{"compound": "Bi1 Sc2", "space_group": "I4/mmm", "method": "DFT (r2SCAN)", "modulus of elasticity in shear [GPa]": 26, "Young's modulus (Y) [GPa]": 70}
{"compound": "Be4 C1 Mg1 N2", "space_group": "R-3m", "method": "DFT-PBE", "modulus of elasticity in shear [GPa]": 180, "Young's modulus (Y) [GPa]": 409}
{"compound": "Be1 Si1 V1", "space_group": "P6₃/mmc", "method": "DFT (r2SCAN)", "modulus of elasticity in shear [GPa]": 98.8, "Young's modulus (Y) [GPa]": 248}
{"compound": "Al2 O6 Sb1 Tl1", "space_group": "C2/m", "method": "r2SCAN+rVV10", "modulus of elasticity in shear [GPa]": 35, "Young's modulus (Y) [GPa]": 92}
{"compound": "B4 Ni1 Sc1", "space_group": "Cmmm", "method": "DFT (r2SCAN)", "modulus of elasticity in shear [GPa]": 156, "Young's modulus (Y) [GPa]": 379}
{"compound": "wurtzite InP", "space_group": "P63mc", "lab value": "InP (F-43m): shear modulus = 34 GPa, Young's modulus = 86 GPa", "method": "DFT (r2SCAN)", "modulus of elasticity in shear [GPa]": 34, "Young's modulus (Y) [GPa]": 87}
{"compound": "La2 Si4 Y1 Zr2", "space_group": "P2₁/c", "method": "DFT (r2SCAN)", "modulus of elasticity in shear [GPa]": 57, "Young's modulus (Y) [GPa]": 142}
{"compound": "antiperovskite Sc₃PbB", "method": "DFT (r2SCAN)", "modulus of elasticity in shear [GPa]": 72.2, "Young's modulus (Y) [GPa]": 168}